{"formula": "LiPt4Ni2Pd2", "sg": "Imm2", "xc": "PBEsol", "theoretical band gap [eV]": 0.00}